- SnHg2GeP4 (space group #82): GGA-PBEsol bulk modulus 70 GPa
- MgHg2ZnTe4 (space group Pmm2): MACE-MPA-0 (machine-learned potential) formation energy -0.43 eV per atom
- AlMoNb4 (space group #123): r2SCAN+rVV10 formation energy -0.14 eV per atom
- Mg2Zn3S4Se (space group R3m): GGA-PBEsol hole mass (harmonic mean over directions) 0.401 m_e